Compound  Method  net QTAIM charge on the adsorbate [e]  Change in work function due to adsorption of one adsorbate per 1.16 nm² [eV]  top harmonic vibrational frequency of the adsorbed species [cm-1]
SiN adsorbed on Al/Sc-terminated Al3Sc(111)  rev-vdW-DF2  -2.03  0.07  652